Simulation summary

Calculations on the gas-phase fragmentation [SiH2I2]⁺ (rearranged structure) → [SiH2I]⁺ + I with ωB97M-V//ωB97X-D3(BJ) (remark: not checked against measurements) yield a 0 K dissociation energy of 1.30 eV.
With ωB97M-V without VV10//ωB97X-D3(BJ), we obtain for gaseous RhMe3 (name: trimethylrhodium) (remark: not checked against measurements) an electronic contribution to the mean static polarizability of 12.3 Å³.
With rev-vdW-DF2//r2SCAN+rVV10, we obtain for an inhibitor layer of hexanethiol (bound by HexSH → C6H13S* + ½ H2) on clean Cu(111) surface (1.48 nm² surface unit cell) (remark: r2SCAN+rVV10 missed its lab check on layers' densities and losses) a number of molecules per unit area at saturation (until sites run out or further molecules gain over 1.3 eV less than the first) of 6.1 molecules per nm².
Calculations on oxygen vacancy with 2 incorporated hydrogen atoms near the interface of amorphous Al2O3 on amorphous InGaZnO4 (a-Al2O3 side of interface 1, d = 5.1 Å) with TASK (remark: one site in one model; shallow levels aren't counted; the passivant doesn't stay bonded at the defect) yield a stable defect charge at E_F − E_V = 0, with E_V that of a-InGaZnO4 of 4 e and a q(E_F = E_CBM), a-InGaZnO4 of 2 e.
Calculations on F on O's site next to F on O's site in α-quartz SiO2 (space group P3221) (in its lowest form at each charge) with DD-r2SCAN (remark: the pair may not be bound; not checked against measurements) yield a P_min (q = -2, E_F at VBM), lowest principal value of the elastic dipole tensor P_ij (P > 0 for expansion) of -10.1 eV, an intermediate principal value of the force dipole tensor (elastic dipole, positive for dilation of the crystal) in the -2 charge state, E_F at the valence band top of -1.3 eV and a maximum principal elastic dipole, charge -2, E_F − E_VBM = 0 (positive for expansion) of 8.5 eV.
Calculations on Fe substituting for W in free-standing monolayer 2H-WS2 with hybrid DFT (HSE06) (remark: such values missed their lab check) yield an acceptor level (0/-) above E_v of 1.45 eV, an acceptor level (0/-) below E_c of 0.91 eV, a position of the 0/-1 defect transition level relative to E_vac of -4.66 eV, a double acceptor level (-/2-) above E_v of 2.47 eV, a double acceptor level (-/2-) below E_c of -0.11 eV and a position of the -1/-2 defect transition level relative to E_vac of -3.64 eV.
With B3LYP-D4/C-PCM with no outer waters, we obtain for [Zn(OH)3(H2O)]⁻(aq) (distorted tetrahedral, singlet) a r(O–H) for the most positive H of 0.971 Å, a ZPE of 156.0 kJ mol⁻¹ and a CN_Zn of 4.
With ωB97M-V//ωB97X-D3(BJ), we obtain for the dipolar dissociation (DD) channel e⁻ + SiHFCl → F⁻ + [SiHCl]⁺ + e⁻ (gas phase) (remark: not checked against measurements) a thermochemical threshold at 0 K of 10.77 eV.
With r2SCAN+rVV10, we obtain for Co adatom on free-standing monolayer black phosphorus a charge state with the lowest formation energy at midgap E_F of 0.00 e.
Calculations on the nitrogen–antimony complex (N_i–Sb_Si) in diamond cubic Si (space group Fd-3m, no. 227) (charge +2, Cs symmetry, atom: the defect's N, with 3 Si as neighbours) with DFT (r2SCAN) yield a highest single-atom vibrational wavenumber with all other atoms frozen of 767 cm^-1, an Einstein wavenumber along the intermediate principal axis (all other atoms fixed) of 745 cm^-1 and a single-atom vibrational frequency in the softest direction with all other atoms frozen of 263 cm^-1.
Calculations on a Ga atom (bonded to 4 O; 3.49 Å from the defect) at interstitial H (charge -1; as a hydroxyl; nearest metals Zn at 2.6 Å, In at 2.6 Å, In at 2.7 Å, Ga at 3.0 Å and In at 3.4 Å) in a-InGaZnO4 (cooling rate 270 K/ps) with LAK on r2SCAN geometries (remark: such values missed their lab check; a learned potential made the glass; metals trap two of the electrons, and in HSE06 such forms are almost never as stable as charge +1) yield a ⁷¹Ga C_Q of 19.9 MHz.
With optB88-vdW//rev-vdW-DF2, we obtain for the transfer of one hydrogen atom from adsorbed CNH2 to the Mo/N-terminated β-Mo2N(001) surface to leave adsorbed CNH (remark: the same calculation in rev-vdW-DF2 missed its lab check) an activation energy from the adsorbed reactant of 1.33 eV.